Relaxed structures from a DFT study of an adlayer of CH3 on Rh(100)

They can include metastable forms and reference structures, such as a clean host or a free molecule. Learned potentials proposed many of the starting structures, and made any amorphous part.

A slab (C13H39Rh80), relaxed in rev-vdW-DF2 with the first 48 atoms held:
132
Lattice="10.7803 0 0 0 10.7803 0 0 0 25" pbc="T T F"
Rh 0 0 6
Rh 2.695 0 6
Rh 5.39 0 6
Rh 8.085 0 6
Rh 0 2.695 6
Rh 2.695 2.695 6
Rh 5.39 2.695 6
Rh 8.085 2.695 6
Rh 0 5.39 6
Rh 2.695 5.39 6
Rh 5.39 5.39 6
Rh 8.085 5.39 6
Rh 0 8.085 6
Rh 2.695 8.085 6
Rh 5.39 8.085 6
Rh 8.085 8.085 6
Rh 1.347 1.347 7.906
Rh 4.043 1.347 7.906
Rh 6.738 1.347 7.906
Rh 9.433 1.347 7.906
Rh 1.347 4.043 7.906
Rh 4.043 4.043 7.906
Rh 6.738 4.043 7.906
Rh 9.433 4.043 7.906
Rh 1.347 6.738 7.906
Rh 4.043 6.738 7.906
Rh 6.738 6.738 7.906
Rh 9.433 6.738 7.906
Rh 1.347 9.433 7.906
Rh 4.043 9.433 7.906
Rh 6.738 9.433 7.906
Rh 9.433 9.433 7.906
Rh 0 0 9.811
Rh 2.695 0 9.811
Rh 5.39 0 9.811
Rh 8.085 0 9.811
Rh 0 2.695 9.811
Rh 2.695 2.695 9.811
Rh 5.39 2.695 9.811
Rh 8.085 2.695 9.811
Rh 0 5.39 9.811
Rh 2.695 5.39 9.811
Rh 5.39 5.39 9.811
Rh 8.085 5.39 9.811
Rh 0 8.085 9.811
Rh 2.695 8.085 9.811
Rh 5.39 8.085 9.811
Rh 8.085 8.085 9.811
Rh 4.035 1.34 11.729
Rh 6.738 1.344 11.738
Rh 9.427 1.347 11.745
Rh 1.347 1.351 11.727
Rh 1.337 4.034 11.728
Rh 4.033 4.042 11.725
Rh 6.735 4.039 11.747
Rh 9.42 4.025 11.734
Rh 1.35 6.737 11.73
Rh 9.426 6.726 11.714
Rh 1.363 9.409 11.733
Rh 9.438 9.437 11.715
Rh 6.723 9.453 11.726
Rh 4.045 6.746 11.754
Rh 6.712 6.742 11.776
Rh 4.05 9.419 11.756
Rh 5.381 2.725 13.53
Rh 0.003 5.387 13.543
Rh 2.698 5.379 13.535
Rh 8.159 8.119 13.508
Rh 2.656 10.771 13.545
Rh 10.766 10.772 13.54
Rh 2.669 2.712 13.636
Rh 8.056 2.693 13.628
Rh 10.764 2.676 13.609
Rh 5.373 5.367 13.612
Rh 8.134 5.363 13.622
Rh 10.771 8.084 13.6
Rh 8.089 10.766 13.616
Rh 5.36 0.044 13.72
Rh 2.69 8.031 13.66
Rh 5.487 8.084 13.723
H 5.203 2.464 15.349
H 8.035 7.718 15.257
C 6.888 7.772 15.288
H 4.697 8.545 15.329
C 1.599 10.649 15.333
H 0.512 0.123 15.438
C 5.13 1.33 15.358
C 0.789 5.386 15.438
C 4.843 9.669 15.36
H 1.892 5.42 15.505
C 10.614 2.326 15.658
C 7.668 2.729 15.676
C 2.787 2.99 15.713
C 4.984 5.227 15.663
C 8.54 5.398 15.678
H 6.673 6.8 15.704
C 2.849 7.636 15.741
C 10.524 8.363 15.663
H 3.856 9.991 15.689
C 8.191 10.474 15.681
H 4.158 1.144 15.802
H 1.704 9.659 15.753
H 9.911 1.527 15.872
H 6.833 3.382 15.918
H 0.471 4.474 15.93
H 3.913 5.135 15.852
H 0.378 6.255 15.946
H 10.258 9.386 15.908
H 2.089 0.61 15.968
H 7.468 1.721 16.001
H 3.764 3.347 16.018
H 9.272 4.651 15.959
H 8.912 6.362 16.017
H 3.764 7.099 15.983
H 6.717 8.556 16.023
H 8.464 9.465 15.959
H 8.919 0.374 16.128
H 5.911 1.064 16.073
H 0.805 2.082 16.067
H 10.243 3.231 16.139
H 2.034 3.678 16.079
H 5.488 4.352 16.089
H 2.021 7.048 16.117
H 9.755 7.703 16.071
H 0.691 8.125 16.142
H 7.204 10.69 16.096
H 2.629 2.029 16.206
H 8.549 3.089 16.184
H 7.582 5.179 16.158
H 5.33 6.113 16.203
H 5.565 9.84 16.166
H 2.865 8.584 16.284

A slab (C13H39Rh80), relaxed in rev-vdW-DF2 with the first 48 atoms held:
132
Lattice="10.7803 0 0 0 10.7803 0 0 0 25" pbc="T T F"
Rh 0 0 6
Rh 2.695 0 6
Rh 5.39 0 6
Rh 8.085 0 6
Rh 0 2.695 6
Rh 2.695 2.695 6
Rh 5.39 2.695 6
Rh 8.085 2.695 6
Rh 0 5.39 6
Rh 2.695 5.39 6
Rh 5.39 5.39 6
Rh 8.085 5.39 6
Rh 0 8.085 6
Rh 2.695 8.085 6
Rh 5.39 8.085 6
Rh 8.085 8.085 6
Rh 1.347 1.347 7.906
Rh 4.043 1.347 7.906
Rh 6.738 1.347 7.906
Rh 9.433 1.347 7.906
Rh 1.347 4.043 7.906
Rh 4.043 4.043 7.906
Rh 6.738 4.043 7.906
Rh 9.433 4.043 7.906
Rh 1.347 6.738 7.906
Rh 4.043 6.738 7.906
Rh 6.738 6.738 7.906
Rh 9.433 6.738 7.906
Rh 1.347 9.433 7.906
Rh 4.043 9.433 7.906
Rh 6.738 9.433 7.906
Rh 9.433 9.433 7.906
Rh 0 0 9.811
Rh 2.695 0 9.811
Rh 5.39 0 9.811
Rh 8.085 0 9.811
Rh 0 2.695 9.811
Rh 2.695 2.695 9.811
Rh 5.39 2.695 9.811
Rh 8.085 2.695 9.811
Rh 0 5.39 9.811
Rh 2.695 5.39 9.811
Rh 5.39 5.39 9.811
Rh 8.085 5.39 9.811
Rh 0 8.085 9.811
Rh 2.695 8.085 9.811
Rh 5.39 8.085 9.811
Rh 8.085 8.085 9.811
Rh 6.711 1.346 11.73
Rh 9.457 1.361 11.728
Rh 6.727 4.032 11.725
Rh 9.437 4.043 11.73
Rh 1.345 6.736 11.74
Rh 4.047 6.741 11.742
Rh 6.74 6.736 11.725
Rh 9.428 6.737 11.726
Rh 6.734 9.432 11.725
Rh 9.446 9.442 11.713
Rh 4.034 1.339 11.772
Rh 1.355 1.356 11.773
Rh 1.338 4.038 11.761
Rh 4.031 4.031 11.752
Rh 1.356 9.447 11.751
Rh 4.05 9.437 11.758
Rh 5.394 5.382 13.518
Rh 10.775 8.099 13.517
Rh 8.103 10.742 13.506
Rh 0.007 0.013 13.646
Rh 2.73 0 13.631
Rh 2.661 2.703 13.638
Rh 5.378 2.694 13.632
Rh 8.064 2.665 13.556
Rh 10.745 2.751 13.632
Rh 2.716 5.403 13.591
Rh 8.065 5.366 13.567
Rh 10.743 5.43 13.605
Rh 2.669 8.082 13.587
Rh 5.425 8.05 13.612
Rh 8.103 8.099 13.575
Rh 5.427 10.726 13.639
C 8.048 1.425 15.228
H 8.246 0.3 15.278
C 7.447 5.133 15.529
H 6.374 4.968 15.643
C 3.197 5.49 15.604
C 10.542 5.999 15.599
C 5.575 7.551 15.628
C 2.105 8.065 15.583
C 8.69 8.386 15.55
H 7.105 1.521 15.734
C 2.369 2.718 15.692
C 5.454 2.916 15.702
C 10.377 3.167 15.65
H 9.745 8.642 15.66
C 5.819 10.408 15.673
C 10.693 10.706 15.735
C 3.043 10.766 15.682
H 8.86 1.786 15.846
H 9.398 3.596 15.829
H 5.55 6.484 15.833
H 10.543 7.07 15.774
H 1.535 8.95 15.823
H 3.76 4.615 15.89
H 3.728 6.387 15.877
H 1.571 7.174 15.863
H 6.805 10.004 15.864
H 3.715 0.782 15.976
H 1.686 1.931 15.987
H 1.977 3.676 15.992
H 7.942 4.266 15.979
H 9.628 5.574 16.008
H 6.491 7.971 16.038
H 8.13 9.194 16.027
H 3.455 9.812 15.965
H 9.685 0 16.139
H 0.501 0.756 16.122
H 4.983 2.032 16.132
H 6.472 3.007 16.07
H 0.345 3.831 16.053
H 4.921 3.793 16.061
H 2.244 5.464 16.135
H 0.618 5.562 16.113
H 7.709 6.042 16.072
H 8.498 7.454 16.084
H 4.714 8.017 16.111
H 3.045 8.099 16.139
H 5.091 9.734 16.096
H 0.335 9.781 16.129
H 2.074 0.113 16.151
H 5.719 0.592 16.164
H 10.469 2.204 16.151
H 3.337 2.562 16.153

A slab (C14H42Rh80), relaxed in rev-vdW-DF2 with the first 48 atoms held:
136
Lattice="10.7803 0 0 0 10.7803 0 0 0 25" pbc="T T F"
Rh 0 0 6
Rh 2.695 0 6
Rh 5.39 0 6
Rh 8.085 0 6
Rh 0 2.695 6
Rh 2.695 2.695 6
Rh 5.39 2.695 6
Rh 8.085 2.695 6
Rh 0 5.39 6
Rh 2.695 5.39 6
Rh 5.39 5.39 6
Rh 8.085 5.39 6
Rh 0 8.085 6
Rh 2.695 8.085 6
Rh 5.39 8.085 6
Rh 8.085 8.085 6
Rh 1.347 1.347 7.906
Rh 4.043 1.347 7.906
Rh 6.738 1.347 7.906
Rh 9.433 1.347 7.906
Rh 1.347 4.043 7.906
Rh 4.043 4.043 7.906
Rh 6.738 4.043 7.906
Rh 9.433 4.043 7.906
Rh 1.347 6.738 7.906
Rh 4.043 6.738 7.906
Rh 6.738 6.738 7.906
Rh 9.433 6.738 7.906
Rh 1.347 9.433 7.906
Rh 4.043 9.433 7.906
Rh 6.738 9.433 7.906
Rh 9.433 9.433 7.906
Rh 0 0 9.811
Rh 2.695 0 9.811
Rh 5.39 0 9.811
Rh 8.085 0 9.811
Rh 0 2.695 9.811
Rh 2.695 2.695 9.811
Rh 5.39 2.695 9.811
Rh 8.085 2.695 9.811
Rh 0 5.39 9.811
Rh 2.695 5.39 9.811
Rh 5.39 5.39 9.811
Rh 8.085 5.39 9.811
Rh 0 8.085 9.811
Rh 2.695 8.085 9.811
Rh 5.39 8.085 9.811
Rh 8.085 8.085 9.811
Rh 1.344 1.336 11.739
Rh 4.039 1.333 11.72
Rh 6.753 1.343 11.72
Rh 9.444 1.345 11.734
Rh 1.337 4.045 11.735
Rh 4.027 4.048 11.72
Rh 6.741 4.057 11.72
Rh 9.437 4.054 11.739
Rh 1.355 6.729 11.748
Rh 4.031 6.74 11.737
Rh 6.739 6.746 11.734
Rh 9.426 6.73 11.748
Rh 1.355 9.441 11.749
Rh 4.041 9.424 11.734
Rh 6.749 9.431 11.737
Rh 9.427 9.44 11.748
Rh 5.397 0.025 13.547
Rh 2.719 2.695 13.543
Rh 5.39 2.695 13.486
Rh 8.061 2.695 13.543
Rh 5.384 5.365 13.547
Rh 0 8.085 13.512
Rh 10.776 5.416 13.614
Rh 2.67 8.084 13.601
Rh 8.11 8.086 13.601
Rh 0.004 10.755 13.614
Rh 2.741 0.024 13.653
Rh 8.068 0.038 13.652
Rh 10.779 2.695 13.68
Rh 2.713 5.35 13.657
Rh 8.039 5.367 13.651
Rh 5.39 8.086 13.678
C 1.256 2.588 15.344
C 9.523 2.802 15.346
H 2.389 2.619 15.382
H 8.391 2.772 15.384
H 5.267 5.709 15.391
C 5.273 6.841 15.352
C 5.506 9.331 15.352
H 5.511 10.464 15.391
C 2.229 8.067 15.632
C 8.55 8.101 15.633
C 3.272 0.469 15.659
C 7.682 0.522 15.676
C 3.103 4.864 15.683
C 7.506 4.923 15.654
C 10.717 5.785 15.664
C 0.064 10.384 15.663
H 4.06 1.23 15.76
H 6.981 1.358 15.805
H 0.994 1.65 15.817
H 9.785 3.74 15.82
H 3.805 4.028 15.814
H 6.717 4.162 15.754
H 4.343 7.134 15.832
H 9.564 7.762 15.846
H 1.214 8.405 15.845
H 6.435 9.038 15.832
H 0.46 6.698 15.94
H 10.316 9.473 15.94
H 9.812 1.978 15.994
H 0.968 3.413 15.993
H 9.679 5.853 15.985
H 2.348 7.053 16.009
H 6.113 7.122 15.986
H 4.665 9.05 15.984
H 8.433 9.116 16.01
H 1.101 10.312 15.984
H 8.634 0.764 16.139
H 2.153 4.62 16.148
H 7.175 5.835 16.14
H 7.859 7.423 16.141
H 2.919 8.747 16.141
H 3.604 10.337 16.144
H 10.361 0.437 16.18
H 2.392 0.817 16.195
H 8.385 4.574 16.189
H 0.425 4.954 16.179
H 3.51 5.724 16.208
H 7.273 10.444 16.204
H 5.428 2.734 16.99
C 5.49 2.484 18.061
H 5.346 1.397 18.151
H 7.67 2.433 18.151
H 4.64 2.976 18.558
H 6.968 4.012 18.557
C 6.825 2.926 18.656
H 6.887 2.677 19.726

A slab (C14H42Rh80), relaxed in rev-vdW-DF2 with the first 48 atoms held:
136
Lattice="10.7803 0 0 0 10.7803 0 0 0 25" pbc="T T F"
Rh 0 0 6
Rh 2.695 0 6
Rh 5.39 0 6
Rh 8.085 0 6
Rh 0 2.695 6
Rh 2.695 2.695 6
Rh 5.39 2.695 6
Rh 8.085 2.695 6
Rh 0 5.39 6
Rh 2.695 5.39 6
Rh 5.39 5.39 6
Rh 8.085 5.39 6
Rh 0 8.085 6
Rh 2.695 8.085 6
Rh 5.39 8.085 6
Rh 8.085 8.085 6
Rh 1.347 1.347 7.906
Rh 4.043 1.347 7.906
Rh 6.738 1.347 7.906
Rh 9.433 1.347 7.906
Rh 1.347 4.043 7.906
Rh 4.043 4.043 7.906
Rh 6.738 4.043 7.906
Rh 9.433 4.043 7.906
Rh 1.347 6.738 7.906
Rh 4.043 6.738 7.906
Rh 6.738 6.738 7.906
Rh 9.433 6.738 7.906
Rh 1.347 9.433 7.906
Rh 4.043 9.433 7.906
Rh 6.738 9.433 7.906
Rh 9.433 9.433 7.906
Rh 0 0 9.811
Rh 2.695 0 9.811
Rh 5.39 0 9.811
Rh 8.085 0 9.811
Rh 0 2.695 9.811
Rh 2.695 2.695 9.811
Rh 5.39 2.695 9.811
Rh 8.085 2.695 9.811
Rh 0 5.39 9.811
Rh 2.695 5.39 9.811
Rh 5.39 5.39 9.811
Rh 8.085 5.39 9.811
Rh 0 8.085 9.811
Rh 2.695 8.085 9.811
Rh 5.39 8.085 9.811
Rh 8.085 8.085 9.811
Rh 4.023 1.328 11.718
Rh 6.726 1.339 11.713
Rh 1.323 1.352 11.732
Rh 9.44 1.363 11.733
Rh 1.334 4.048 11.732
Rh 4.034 4.031 11.713
Rh 6.729 4.034 11.684
Rh 9.436 4.042 11.733
Rh 1.369 6.741 11.739
Rh 4.059 6.745 11.733
Rh 6.737 6.741 11.733
Rh 9.43 6.735 11.739
Rh 1.359 9.444 11.747
Rh 4.047 9.408 11.732
Rh 6.743 9.419 11.732
Rh 9.436 9.454 11.739
Rh 2.687 2.679 13.513
Rh 0.012 8.098 13.499
Rh 5.374 10.772 13.513
Rh 2.699 0.004 13.623
Rh 10.766 0.006 13.598
Rh 8.053 0.073 13.594
Rh 8.007 2.727 13.56
Rh 5.422 5.312 13.56
Rh 2.768 5.358 13.594
Rh 0.068 5.451 13.617
Rh 2.701 8.07 13.598
Rh 8.146 8.153 13.617
Rh 5.277 2.582 13.801
Rh 10.681 2.698 13.852
Rh 8.106 5.411 13.877
Rh 5.393 7.986 13.852
H 9.56 4.304 14.075
H 6.999 6.865 14.075
C 6.657 3.961 14.458
H 2.483 2.731 15.259
C 1.333 2.809 15.341
C 5.506 9.418 15.341
H 5.427 10.567 15.259
C 7.657 0.753 15.554
H 7.148 1.71 15.639
H 6.661 3.966 15.554
H 4.406 4.454 15.639
C 3.448 4.961 15.554
C 0.331 5.854 15.643
C 2.391 8.027 15.641
C 8.55 8.416 15.643
C 10.721 10.476 15.641
C 2.839 0.143 15.705
H 8.663 2.84 15.7
H 5.535 5.968 15.7
C 9.747 2.726 15.758
H 1.189 3.764 15.835
C 5.421 7.052 15.758
H 6.461 9.274 15.834
C 4.986 2.29 15.898
H 1.364 5.697 15.932
H 0.053 6.883 15.89
H 9.578 8.137 15.889
H 1.412 8.424 15.902
H 8.394 9.448 15.932
H 0.337 9.496 15.902
H 1.144 2.002 16.048
C 8.177 5.481 15.993
H 2.43 7.018 16.022
H 4.699 9.228 16.049
H 9.712 10.516 16.022
H 7.043 0.028 16.083
H 0.551 0.461 16.113
H 8.607 0.825 16.06
H 2.605 1.132 16.07
H 2.724 4.347 16.082
H 3.519 5.912 16.06
H 3.157 8.636 16.114
H 2.13 10.217 16.112
H 3.827 10.686 16.07
H 5.208 1.268 16.207
H 3.965 2.515 16.207
H 10.467 5.174 16.192
H 7.87 7.771 16.192
H 9.992 1.806 16.283
H 10.137 3.566 16.331
H 8.908 6.212 16.314
H 4.502 7.296 16.282
H 6.261 7.441 16.331
H 8.442 4.498 16.377
H 7.193 5.746 16.377
H 5.654 2.956 16.464

A slab (C14H42Rh80), relaxed in rev-vdW-DF2 with the first 48 atoms held:
136
Lattice="10.7803 0 0 0 10.7803 0 0 0 25" pbc="T T F"
Rh 0 0 6
Rh 2.695 0 6
Rh 5.39 0 6
Rh 8.085 0 6
Rh 0 2.695 6
Rh 2.695 2.695 6
Rh 5.39 2.695 6
Rh 8.085 2.695 6
Rh 0 5.39 6
Rh 2.695 5.39 6
Rh 5.39 5.39 6
Rh 8.085 5.39 6
Rh 0 8.085 6
Rh 2.695 8.085 6
Rh 5.39 8.085 6
Rh 8.085 8.085 6
Rh 1.347 1.347 7.906
Rh 4.043 1.347 7.906
Rh 6.738 1.347 7.906
Rh 9.433 1.347 7.906
Rh 1.347 4.043 7.906
Rh 4.043 4.043 7.906
Rh 6.738 4.043 7.906
Rh 9.433 4.043 7.906
Rh 1.347 6.738 7.906
Rh 4.043 6.738 7.906
Rh 6.738 6.738 7.906
Rh 9.433 6.738 7.906
Rh 1.347 9.433 7.906
Rh 4.043 9.433 7.906
Rh 6.738 9.433 7.906
Rh 9.433 9.433 7.906
Rh 0 0 9.811
Rh 2.695 0 9.811
Rh 5.39 0 9.811
Rh 8.085 0 9.811
Rh 0 2.695 9.811
Rh 2.695 2.695 9.811
Rh 5.39 2.695 9.811
Rh 8.085 2.695 9.811
Rh 0 5.39 9.811
Rh 2.695 5.39 9.811
Rh 5.39 5.39 9.811
Rh 8.085 5.39 9.811
Rh 0 8.085 9.811
Rh 2.695 8.085 9.811
Rh 5.39 8.085 9.811
Rh 8.085 8.085 9.811
Rh 1.33 1.348 11.75
Rh 4.032 1.355 11.73
Rh 6.75 1.352 11.714
Rh 9.453 1.355 11.718
Rh 6.751 4.046 11.717
Rh 9.436 4.036 11.729
Rh 4.045 4.058 11.738
Rh 1.341 6.733 11.749
Rh 4.029 6.745 11.719
Rh 9.41 6.726 11.736
Rh 1.336 9.439 11.742
Rh 6.746 9.412 11.73
Rh 9.423 9.43 11.713
Rh 4.032 9.45 11.724
Rh 1.332 4.047 11.751
Rh 6.749 6.755 11.753
Rh 8.069 0.023 13.549
Rh 10.693 8.091 13.512
Rh 5.388 10.779 13.537
Rh 2.709 0.01 13.6
Rh 2.71 2.697 13.551
Rh 5.394 2.683 13.597
Rh 8.075 2.677 13.556
Rh 2.742 5.397 13.609
Rh 5.375 5.375 13.56
Rh 10.769 5.409 13.598
Rh 2.655 8.096 13.601
Rh 5.33 8.114 13.566
Rh 10.747 10.756 13.624
Rh 8.11 5.299 13.683
Rh 0.002 2.685 13.775
H 8.166 8.818 14.224
H 8.485 7.162 14.558
C 8.98 8.174 14.631
C 6.833 5.364 15.237
H 6.101 6.215 15.224
C 7.148 0.075 15.422
C 9.418 2.631 15.409
H 2.477 2.707 15.395
C 1.335 2.762 15.41
H 8.321 2.974 15.393
H 6.039 0.101 15.525
C 3.066 0.206 15.647
C 3.277 5.281 15.638
C 10.662 5.723 15.642
C 2.233 8.099 15.638
C 5.492 8.258 15.619
C 5.44 2.601 15.685
H 9.211 8.467 15.662
C 10.534 10.447 15.688
H 6.483 4.495 15.784
H 6.574 8.195 15.801
H 7.512 0.964 15.944
H 3.46 1.182 15.914
H 9.435 1.65 15.88
H 1.142 3.695 15.939
H 4.232 5.752 15.889
H 10.463 6.773 15.892
H 1.462 7.365 15.862
H 1.902 9.082 15.946
H 7.48 9.941 15.925
H 1.083 1.908 16.042
H 6.477 2.683 16.028
H 3.304 4.247 15.977
H 9.892 5.017 16.04
H 5.102 9.19 16.034
H 0.18 9.488 15.995
H 3.743 10.202 15.993
H 9.481 10.47 15.982
H 2.093 0.076 16.125
H 5.046 1.66 16.07
H 4.858 3.433 16.093
H 9.821 3.365 16.111
H 4.99 7.425 16.128
H 0.278 0.474 16.206
H 0.795 5.435 16.174
H 2.491 5.82 16.169
H 3.161 7.844 16.154
Rh 8.361 6.166 16.443
H 7.059 6.665 17.086
H 7.797 3.792 17.419
H 8.669 8.431 17.823
C 8.15 4.721 17.888
C 8.898 7.381 18.061
H 9.987 7.243 18.157
H 9.14 4.558 18.341
H 7.442 5.018 18.671
H 8.412 7.109 19.004

A slab (C14H42Rh80), relaxed in rev-vdW-DF2 with the first 48 atoms held:
136
Lattice="10.7803 0 0 0 10.7803 0 0 0 25" pbc="T T F"
Rh 0 0 6
Rh 2.695 0 6
Rh 5.39 0 6
Rh 8.085 0 6
Rh 0 2.695 6
Rh 2.695 2.695 6
Rh 5.39 2.695 6
Rh 8.085 2.695 6
Rh 0 5.39 6
Rh 2.695 5.39 6
Rh 5.39 5.39 6
Rh 8.085 5.39 6
Rh 0 8.085 6
Rh 2.695 8.085 6
Rh 5.39 8.085 6
Rh 8.085 8.085 6
Rh 1.347 1.347 7.906
Rh 4.043 1.347 7.906
Rh 6.738 1.347 7.906
Rh 9.433 1.347 7.906
Rh 1.347 4.043 7.906
Rh 4.043 4.043 7.906
Rh 6.738 4.043 7.906
Rh 9.433 4.043 7.906
Rh 1.347 6.738 7.906
Rh 4.043 6.738 7.906
Rh 6.738 6.738 7.906
Rh 9.433 6.738 7.906
Rh 1.347 9.433 7.906
Rh 4.043 9.433 7.906
Rh 6.738 9.433 7.906
Rh 9.433 9.433 7.906
Rh 0 0 9.811
Rh 2.695 0 9.811
Rh 5.39 0 9.811
Rh 8.085 0 9.811
Rh 0 2.695 9.811
Rh 2.695 2.695 9.811
Rh 5.39 2.695 9.811
Rh 8.085 2.695 9.811
Rh 0 5.39 9.811
Rh 2.695 5.39 9.811
Rh 5.39 5.39 9.811
Rh 8.085 5.39 9.811
Rh 0 8.085 9.811
Rh 2.695 8.085 9.811
Rh 5.39 8.085 9.811
Rh 8.085 8.085 9.811
Rh 1.334 1.349 11.742
Rh 9.444 1.343 11.737
Rh 4.042 1.35 11.728
Rh 6.753 1.35 11.739
Rh 1.33 4.041 11.739
Rh 4.028 4.039 11.73
Rh 9.449 4.033 11.737
Rh 6.747 4.053 11.716
Rh 1.341 6.734 11.729
Rh 4.039 6.733 11.723
Rh 9.423 6.741 11.721
Rh 6.758 6.761 11.747
Rh 1.342 9.435 11.728
Rh 4.042 9.437 11.718
Rh 6.743 9.419 11.745
Rh 9.413 9.432 11.737
Rh 5.391 5.398 13.523
Rh 8.089 5.371 13.534
Rh 10.715 8.077 13.521
Rh 2.682 10.753 13.536
Rh 5.351 0.006 13.589
Rh 8.033 0.025 13.623
Rh 2.713 2.721 13.562
Rh 5.412 2.723 13.587
Rh 8.084 2.67 13.57
Rh 2.705 5.394 13.591
Rh 10.768 5.411 13.605
Rh 2.683 8.08 13.593
Rh 5.366 8.071 13.569
Rh 0.003 10.747 13.61
Rh 0.024 2.679 13.781
H 8.258 8.805 14.254
H 8.445 7.093 14.56
C 9.008 8.068 14.628
H 8.354 3.219 15.343
H 2.525 2.364 15.403
C 1.397 2.607 15.421
C 9.422 2.769 15.388
C 4.414 0.106 15.465
H 3.321 0.325 15.55
C 5.918 7.619 15.507
C 5.663 3.227 15.596
C 3.133 5.293 15.627
C 10.505 5.72 15.646
H 6.023 6.505 15.635
C 7.619 0.008 15.678
H 5.96 4.295 15.732
H 6.884 8.102 15.677
C 2.496 8.24 15.656
H 9.23 8.255 15.69
C 0.234 10.437 15.663
H 9.361 1.824 15.93
H 9.432 5.57 15.883
H 4.04 5.852 15.876
H 6.82 10.085 15.926
H 4.918 0.935 15.974
H 1.02 1.782 16.028
H 6.433 2.587 16.043
H 1.32 3.547 15.97
H 9.864 3.533 16.031
H 3.254 4.261 15.952
H 0.001 6.728 15.976
H 1.54 7.794 15.954
H 2.529 9.276 15.987
H 0.015 9.412 15.977
H 4.6 9.935 15.973
H 1.26 10.672 15.965
H 7.36 0.999 16.061
H 4.711 3.078 16.123
H 2.271 5.752 16.122
H 3.316 7.679 16.106
H 8.56 10.442 16.12
H 10.33 0.35 16.163
H 0.323 4.988 16.201
H 5.168 7.977 16.225
Rh 7.226 5.551 16.986
H 9.147 7.079 17.793
H 7.584 7.985 17.813
H 7.767 3.182 17.878
H 5.052 4.635 18.05
H 5.004 6.439 17.992
H 9.2 4.259 18.079
C 8.078 7.032 18.06
C 8.105 4.186 18.188
C 5.625 5.559 18.221
H 7.987 6.844 19.14
H 7.843 4.34 19.245
H 5.946 5.603 19.27

A slab (C14H42Rh80), relaxed in rev-vdW-DF2 with the first 48 atoms held:
136
Lattice="10.7803 0 0 0 10.7803 0 0 0 25" pbc="T T F"
Rh 0 0 6
Rh 2.695 0 6
Rh 5.39 0 6
Rh 8.085 0 6
Rh 0 2.695 6
Rh 2.695 2.695 6
Rh 5.39 2.695 6
Rh 8.085 2.695 6
Rh 0 5.39 6
Rh 2.695 5.39 6
Rh 5.39 5.39 6
Rh 8.085 5.39 6
Rh 0 8.085 6
Rh 2.695 8.085 6
Rh 5.39 8.085 6
Rh 8.085 8.085 6
Rh 1.347 1.347 7.906
Rh 4.043 1.347 7.906
Rh 6.738 1.347 7.906
Rh 9.433 1.347 7.906
Rh 1.347 4.043 7.906
Rh 4.043 4.043 7.906
Rh 6.738 4.043 7.906
Rh 9.433 4.043 7.906
Rh 1.347 6.738 7.906
Rh 4.043 6.738 7.906
Rh 6.738 6.738 7.906
Rh 9.433 6.738 7.906
Rh 1.347 9.433 7.906
Rh 4.043 9.433 7.906
Rh 6.738 9.433 7.906
Rh 9.433 9.433 7.906
Rh 0 0 9.811
Rh 2.695 0 9.811
Rh 5.39 0 9.811
Rh 8.085 0 9.811
Rh 0 2.695 9.811
Rh 2.695 2.695 9.811
Rh 5.39 2.695 9.811
Rh 8.085 2.695 9.811
Rh 0 5.39 9.811
Rh 2.695 5.39 9.811
Rh 5.39 5.39 9.811
Rh 8.085 5.39 9.811
Rh 0 8.085 9.811
Rh 2.695 8.085 9.811
Rh 5.39 8.085 9.811
Rh 8.085 8.085 9.811
Rh 1.344 1.345 11.746
Rh 4.036 1.343 11.734
Rh 6.724 1.341 11.721
Rh 9.432 1.348 11.715
Rh 1.352 4.037 11.721
Rh 4.045 4.022 11.723
Rh 6.741 4.038 11.692
Rh 9.435 4.059 11.725
Rh 9.428 6.739 11.715
Rh 1.356 6.752 11.737
Rh 4.051 6.767 11.739
Rh 6.72 6.751 11.72
Rh 1.343 9.435 11.75
Rh 6.74 9.425 11.707
Rh 9.43 9.446 11.73
Rh 4.036 9.412 11.755
Rh 2.76 5.394 13.546
Rh 5.405 10.746 13.516
Rh 2.684 0.013 13.61
Rh 8.067 0.04 13.595
Rh 10.772 0.011 13.611
Rh 2.639 2.702 13.596
Rh 8.031 2.706 13.602
Rh 10.726 2.711 13.569
Rh 5.415 5.333 13.584
Rh 0.104 5.388 13.611
Rh 2.659 8.082 13.616
Rh 8.057 8.121 13.569
Rh 10.735 8.107 13.607
Rh 5.308 2.559 13.827
Rh 8.092 5.413 13.861
H 6.75 6.756 14.005
Rh 5.425 8.042 14.078
H 9.549 6.246 14.208
C 6.674 3.971 14.419
H 5.172 10.778 15.223
C 9.55 2.819 15.306
C 3.869 5.297 15.329
C 9.511 8.176 15.337
H 8.427 2.665 15.432
H 4.969 5.116 15.436
H 8.369 8.297 15.392
C 5.319 9.622 15.408
H 6.657 4.003 15.505
C 2.089 2.851 15.599
C 0.605 5.488 15.636
C 2.809 0.161 15.672
C 7.823 0.255 15.664
C 2.296 7.971 15.659
C 0.04 10.769 15.688
H 1.206 2.259 15.828
H 9.713 3.779 15.768
H 3.464 4.433 15.844
H 1.681 5.453 15.769
H 6.838 0.632 15.901
H 3.731 0.653 15.934
H 9.952 2.012 15.914
H 1.871 3.856 15.911
H 3.692 6.221 15.866
H 9.679 7.263 15.893
H 9.85 9.024 15.915
C 5.351 2.387 15.956
C 8.271 5.517 15.992
H 2.092 6.97 16
H 1.447 8.592 15.951
H 4.432 9.463 16.013
H 6.193 9.637 16.045
H 0.695 9.978 16.044
H 2.009 0.745 16.074
H 0.411 0.929 16.089
H 8.541 0.94 16.1
H 2.954 2.467 16.139
H 5.968 6.319 16.134
H 0.254 6.416 16.086
C 5.77 7.384 16.101
H 2.762 9.952 16.099
H 7.964 10.042 16.105
H 9.823 10.627 16.075
H 0.187 4.632 16.168
H 3.209 8.308 16.151
H 6.389 2.386 16.307
H 9.308 5.466 16.309
H 7.853 6.462 16.325
H 4.872 1.51 16.4
H 4.854 3.279 16.355
H 7.735 4.699 16.492
H 6.637 7.903 16.526
H 4.894 7.614 16.717
